First-principles data

tetragonal Au4Sc3 (I4/mmm, #139) / r²SCAN / mass per unit volume 11.27 g/cm³ / avg. NN distance rNN 2.812 Å / a-axis lattice constant 3.583 Å / average distance from the Au site to its first coordination shell 3.041 Å
tetragonal AlAs5Ga4 (I-4, #82), biaxially strained by +0.5% in the (001) plane / SCAN / average electron effective mass 0.06 m_e
rhombohedral Fe8MgV3 (R3m, #160) / r2SCAN-L (remark: doubtful: it includes the strain energy of another functional's geometry) / E_f 0.0 eV/atom
Cd5S4Se (I4/m) / PET-OMat-S (machine-learned potential) / stiffness matrix element C44 32.41 GPa / νH 0.296 / polycrystalline longitudinal elastic wave velocity vl 4.385 km/s / polycrystalline shear wave velocity 2.362 km/s / ΘD (elastic) 282.6 K